crystal  symmetry  method  heat of formation [eV atom⁻¹]  measured
europium monoxide  Fm-3m, No. 225  r2SCAN meta-GGA  -3.03  formation enthalpy -590 kJ/mol
PtRhO<sub>4</sub>  I4<sub>1</sub>md, No. 109  r2SCAN meta-GGA  -0.78  -
Pd<sub>4</sub>CuHg<sub>2</sub>Sn  P4/mmm, No. 123  r2SCAN meta-GGA  -0.30  -
NaFe<sub>11</sub>O<sub>16</sub>  P1, No. 1  r²SCAN+U  -1.66  -
Ba<sub>3</sub>Yb<sub>2</sub>O<sub>5</sub>Br  P4/mmm, No. 123  r²SCAN+rVV10  -3.10  -
GaCrV<sub>2</sub>O<sub>6</sub>  R3, No. 146  r²SCAN+U  -2.38  -
h-MnScO<sub>3</sub>  -  HSE06 hybrid DFT  -2.84  -
Ca<sub>3</sub>GeN  Pm-3m, No. 221  DFT (PBE)  -0.73  -
SrMnCl<sub>4</sub>  I4<sub>1</sub>/a, No. 88  r²SCAN+U+rVV10  -2.22  -
vanadium ferrite  Cmmm, No. 65  r²SCAN+U  -1.83  -
Mn<sub>2</sub>CrSbO<sub>6</sub>  R3, No. 146  DFT (PBE)  -1.51  -
CaYV2O6  P1  r²SCAN+U  -3.09  -
K<sub>2</sub>TlYO<sub>4</sub>  P2/m, No. 10  r2SCAN meta-GGA  -2.07  -
YCl3  R-3  r²SCAN+D4  -2.67  YCl3 (C2/m): formation enthalpy -984 kJ/mol (298 K)
FeRhSbO<sub>6</sub>  P4<sub>2</sub>nm, No. 102  r²SCAN+U  -1.44  -
Li<sub>3</sub>Mg<sub>2</sub>Hg  P3m1, No. 156  r2SCAN meta-GGA  -0.20  -